First-principles data

InYLa$_{2}$N in P4/mmm, tetragonal | rMS-RPBEl (remark: doubtful: it includes the strain energy of another functional's geometry) | excess enthalpy over a mechanical mixture of Pm-3m La$_{3}$InN and Pm-3m Y$_{3}$InN: 31.25 meV/atom